At the r2SCAN level, a vacancy of Si next to interstitial H in ZrSiO4 (space group I41/amd) (charge -3, C1 but nearly Cs symmetry, local vibrational mode: the only one, mainly a stretch of O-H) shows a fraction of the mode's kinetic energy localized on the defect's H atom of 0.94, a fraction of the mode's kinetic energy on one O atom 0.98 Å from the defect H atom of 0.06 and an angle of the mode eigenvector to the crystallographic c axis at the defect's hydrogen atom of 31 °.
According to ωB97M-V/C-PCM//B3LYP-D4, HF2⁻-mediated Si–O bond scission in the SiGe model cluster SiH2(GeH3)-OH in water (3 additional explicit H₂O, etchant at 1 mol L⁻¹, associative reaction path) (remark: this method missed its lab check; rough, as its top isn't a saddle) has a Gibbs energy of activation at 25 °C taken as the largest increase from the reactants or any preceding minimum of 55.0 kJ mol⁻¹ and a log10 of the Eyring rate constant per bond (s⁻¹) at 25 °C and 1 M etchant of 3.2.
At the PBEsol ΔSCF on r²SCAN+rVV10 geometries level, a C atom (in C5HF6O2; bonded to H and 2 C) of reacted hexafluoroacetylacetone (enol) (split into C5HF6O2 (on Hf and O) and H (on O)) on bare monoclinic HfO2(001) (coverage 0.95 per nm²) (remark: not checked against measurements; the surface is metastable, as it has a lower form; other products may be lower) shows a chemical shift ΔEb of the C 1s binding energy relative to the C site bonded to H and 2 C in gas-phase hfacH of -2.20 eV.
At the r2SCAN level, a freestanding nanowire (growth direction [10-10], diameter 0.75 nm) of trigonal Al3Pt2 (space group No. 164) (20 atoms per unit cell, composition Al12Pt8, T = 300 K, transport along the wire axis) (remark: not checked against measurements; partly reconstructed from the ideal cut; a lower structure may have been missed) shows a ballistic quantum conductance at ΔEF = -0.2 eV of 1.78 G₀, a ballistic quantum conductance at ΔEF = -0.1 eV of 1.81 G₀, a ballistic quantum conductance at ΔEF = +0.1 eV of 1.51 G₀ and a ballistic quantum conductance at ΔEF = +0.2 eV of 1.60 G₀.
According to CCSD(T) with measured sublimation enthalpies, the reaction WOF4(g) + 2 HCHO(g) → W(s) + CO2(g) + CO(g) + 4 HF(g) has a ΔrH(298 K) of 1.07 eV.
According to r2SCAN, P on As's site at the As core of the Lomer edge dislocation in GaAs (space group F-43m) (Burgers vector 1/2⟨110⟩, line along ⟨110⟩, glide plane (001), core structure: 5/7 ring, one defect per 16.0 Å of line) (remark: this method missed its lab check in Si; the crystal between the cell's cores is strongly sheared) has a dislocation binding energy for a Fermi level 0.24 eV above the valence band maximum, positive if attractive of 0.30 eV and a dislocation binding energy for a Fermi level 0.37 eV above the valence band maximum, positive if attractive of 0.30 eV.
At the r²SCAN with HSE06 band edges level, Li_In in cubic Al3InP4 (space group No. 215) (ordered structure, atoms exchanged with the bulk elements) (remark: not checked against measurements) shows a ΔHf (EF = E_VBM + Eg/2) of 1.28 eV and an energetically most favorable charge state, Fermi level halfway between VBM and CBM of -2 e.
At the r²SCAN on r²SCAN+rVV10 geometries level, a Ti atom (bonded to 4 I, and to O of the surface) of intact adsorbed TiI4 on (2×1)-reconstructed Si(100) surface with one Si–OH and one Si–H per dimer, all Si–OH on the same side of the row (adsorbate coverage of 0.85 per nm²) (remark: the surface is metastable, as it has a lower form) shows a ground-state QTAIM charge of Ti of 1.72 e.
According to LAK on r²SCAN geometries, an O atom (bonded to 2 In and 2 Zn; 3.77 Å from the defect) at an O vacancy holding two H (charge +2; as one H on metal and a hydroxyl; the missing O was bonded to 3 In and 1 Zn; nearest metals In at 2.1 Å, In at 2.1 Å, In at 2.6 Å, Zn at 2.9 Å and In at 3.2 Å) in a-InZnO (In:Zn = 2:1) (remark: such values missed their lab check; a learned potential made the glass) has a ¹⁷O quadrupolar coupling constant C_Q of 1.37 MHz.
According to detailed balance with unit sticking on RPBE//rev-vdW-DF2, cyclo[C(CH2)CHCHCHCH] adsorbed on Hf/N-terminated HfN(100) (remark: the same calculation in rev-vdW-DF2 missed its lab check on binding energies) has a log10(k_des/s⁻¹) at 200 °C of -3.4, a log10(k_des/s⁻¹) at 300 °C of 0.2 and a log10(k_des/s⁻¹) at 400 °C of 2.7.
According to r²SCAN (VASP), Zn replacing Ag at the coherent twin interface with (111) twin plane in cubic Ag (space group No. 225) (remark: this method missed its lab check) has a Δγ per 1% of sites (dilute random solution estimate) of -0.5 mJ/m².
According to r2SCAN, an In atom (bonded to 5 O; to 6 O without the defect; 2.00 Å from the defect) at an O vacancy (charge +2; the missing O was bonded to 2 In and 1 Ga; nearest metals In at 2.0 Å, Ga at 2.1 Å, Ga at 2.5 Å, In at 2.7 Å and Ga at 3.3 Å) in amorphous phase of InGaZnO4 (3 K/ps quench) (remark: such values missed their lab check, which had only other elements; a learned potential made the glass) has a ¹¹⁵In nuclear quadrupole coupling constant (C_Q) of 324 MHz and an EFG tensor asymmetry of 0.48.
At the HSE06 on r²SCAN geometries level, an O atom (bonded to 1 In and 2 Ga; 3.60 Å from the defect) at interstitial H (charge +1; as a hydroxyl; nearest metals Ga at 2.4 Å, Ga at 2.5 Å, In at 2.5 Å, Ga at 2.6 Å and In at 2.8 Å) in a-InGaO (In:Ga = 1:2) (remark: such values missed their lab check; a learned potential made the glass) shows a ¹⁷O quadrupolar coupling constant C_Q of 5.37 MHz.
According to LC-ωPBE-D3(BJ)/SMD//B3LYP-D4, the splitting of HfF3-OHf(OH)3 (HfO2 model cluster) at the Hf–O bond by H2O2 (its O–O bond remaining unbroken) under aqueous conditions (with 3 more explicit water molecules and 1 mol dm⁻³ etchant, entering group attaches to the metal first, not the most favourable route found) (remark: this method missed its lab check; the metal has fewer neighbors than in many solids, so may react far more easily than its film; the metal may hold too few waters; ωB97M-V's barriers on metals are below measured ones; forms with a further bridge, which can be much lower, were left out) has a Gibbs energy of activation at 25 °C taken as the largest increase from the reactants or any preceding minimum of 63.1 kJ mol⁻¹.
According to TASK, an O vacancy with added NH near the interface of nitrided SiO2 on the polar faces of 4H-SiC (0.9 Å into the amorphous SiO2 from interface 1, the Si face, (0001), of 4H-SiC against nitrided SiO2) (remark: one site in one model; one charge is only metastable; the passivant doesn't stay bonded at the defect; includes a wider rearrangement of the stack; the same calculation in HSE06 missed its lab check) has an Et − Ev (0/-1), 4H-SiC of 3.12 eV.
According to LDA on r²SCAN+rVV10 geometries, a freestanding anatase-phase (I41/amd) TiO2 nanosheet with (101) faces and 6 cation layers ((2×1) slab cell, clean, 2 Dy-for-Ti substitution and 1 V_O per 39 Å² surface unit cell, dopants at the slab centre) (remark: not checked against measurements) has a solution energy (taking up bixbyite Dy2O3 and giving off rutile TiO2) of 1.135 eV per Dy and an absolute value of the change in the vacuum potential jump on dopant incorporation of 0.17 eV.